RPBE//rev-vdW-DF2 run on reaction Ti(N(CH3)2)2Cl2* → Ti(N(CH3)2)2Cl* + Cl* on Al-terminated Al3Ti(110) precovered with 7.1 CH3 per nm², A = 1.4 nm² (remark: an adsorbed state may be short-lived; the layer has a lower arrangement that the search missed; the layer rearranges into a higher form than its reference, and a lower one may exist; the search may have missed a lower arrangement of the layer; the layer is metastable; only an estimate, as no saddle converged; the reactant is unbound in this method, so this means little) finished: activation energy from the adsorbed reactant = 1.77 eV
optB88-vdW//rev-vdW-DF2 run on the reaction Rh(EtCp)(cod)* → Rh(cyclo[CH2CH2CHCHCH2CHCHCH])(EtCp)* + H* on Rh(211) precovered with 11.2 H per nm², 1.78 nm² cell, cod: 1,5-cyclooctadiene (remark: the same calculation in rev-vdW-DF2 missed its lab check on clean surfaces' barriers; an adsorbate's ring lies on the surface, and has nearly left its metal; the barrier may be too high, as the path starts above the reactants' lowest state) finished: activation energy from the adsorbed reactant = 1.18 eV
r²SCAN+rVV10//rev-vdW-DF2 run on the reaction Ru(CH2CHCH2)2(cod)* → Ru(CH2CHCH2)(CH2CCH2)(cod)* + H* on Ru(0001) precovered with 10.1 H per nm², 1.59 nm² cell, cod: 1,5-cyclooctadiene (remark: the same calculation in rev-vdW-DF2 missed its lab check on clean surfaces' barriers; the search may have missed a lower arrangement of the layer) finished: activation energy from the adsorbed reactant = 0.87 eV
RPBE//rev-vdW-DF2 run on the reaction Si2Cl6* → SiCl2SiCl3* + Cl* on Ni/Si-terminated NiSi(111) precovered with 1.9 dmap per nm², 1.54 nm² cell, dmap: 1-dimethylamino-2-propoxide (remark: the layer has a lower arrangement that the search missed; the saddle is mainly another motion than the bond's breaking; the reactant is unbound in this method, so this means little) finished: activation energy from the adsorbed reactant = 1.36 eV
optB88-vdW//rev-vdW-DF2 run on the reaction Sc(Me-amd)Cp2* → ScCp2* + Me-amd* on Al/Sc-terminated Al3Sc(111) precovered with 10.3 Sc per nm², 2.03 nm² cell, Me-amd: N,N'-dimethylacetamidinate (remark: the same calculation in rev-vdW-DF2 missed its lab check on clean surfaces' barriers; the program warned about an electronic state; an adsorbate's ring lies on the surface, and has nearly left its metal; an adsorbed state may be short-lived; it may split as it lands; the barrier may be far too high, as the path may not begin at the reactant's lowest pose) finished: activation energy from the adsorbed reactant = 1.11 eV
r²SCAN+rVV10//rev-vdW-DF2 run on SiH₃SiH₂* → SiH₃* + SiH₂* on Si/Ti-terminated Ti₅Si₃(0001) (remark: the same calculation in rev-vdW-DF2 missed its lab check; run without spin, with rev-vdW-DF2's change with spin added; the program warned about an electronic state; an earlier saddle may be higher) finished: activation energy from the adsorbed reactant = 0.65 eV
optB88-vdW//rev-vdW-DF2 run on the reaction Pt(CH3)2(Cp)* → Pt(CH3)(Cp)* + CH3* on Si-terminated PtSi(011) (axes b < a < c) (remark: the same calculation in rev-vdW-DF2 missed its lab check) finished: activation energy from the adsorbed reactant = 0.51 eV
RPBE//rev-vdW-DF2 run on Mo(HBr)(NH₂)Br* → Mo(NH₂)Br* + HBr* on the Mo/N-terminated β-Mo₂N(001) surface finished: activation energy from the adsorbed reactant = 0.14 eV
r²SCAN+rVV10//rev-vdW-DF2 run on decomposition of adsorbed MoO₂Br₂ to adsorbed MoO₂Br and adsorbed Br on silicon-terminated tetragonal MoSi₂(112) with 16.9 extra silicon atoms preadsorbed per square nanometer, A = 1.24 nm² (remark: the same calculation in rev-vdW-DF2 missed its lab check on clean surfaces' barriers; the surface itself rearranges; the layer rearranges into a lower form than its reference; the layer has a lower arrangement that the search missed; counts from the reactant's rearranged layer; the top may be too high, as its layer is in a higher form than the reactant's) finished: activation energy from the adsorbed reactant = 0.13 eV
rev-vdW-DF2 run on Si₂Cl₆(ad) → 2 SiCl₃(ad) on Si-terminated TaSi₂(101̄2), precovered with 6.5 Br per nm², A = 1.53 nm² (remark: this method missed its lab check on clean surfaces' barriers; the surface itself rearranges; the layer rearranges into a higher form than its reference, and a lower one may exist; further bonds break past the saddle) finished: activation energy from the adsorbed reactant = 3.17 eV, transition-state level on the energy profile, with the gas-phase reactant as zero = 2.72 eV, change in apparent activation energy relative to the clean surface, both measured from the gas phase = 2.63 eV
rev-vdW-DF2 run on the reaction Ir(acac)3* → Ir(acac)2* + acac* on Ir(100), acac: acetylacetonate (remark: this method missed its lab check; DFT didn't follow the whole path) finished: activation energy from the adsorbed reactant = 1.66 eV, transition-state level on the energy profile, with the gas-phase reactant as zero = -1.46 eV
RPBE//rev-vdW-DF2 run on SiH₃CH₃* → CH₃* + SiH₃* on silicon-terminated tetragonal WSi₂(112) with 12.9 preadsorbed O/nm², A = 1.24 nm² (remark: the surface itself rearranges; the layer rearranges into a higher form than its reference, and a lower one may exist; may include a further rebuilding of the surface) finished: activation energy from the adsorbed reactant = 3.81 eV, reverse barrier referenced to the products adsorbed separately = 3.36 eV, transition-state level on the energy profile, with the gas-phase reactant as zero = 3.85 eV